Simulation summary

According to r²SCAN, VNb<sub>5</sub>C<sub>3</sub> (P31m) has an average volume per atom of 14 A^3/atom.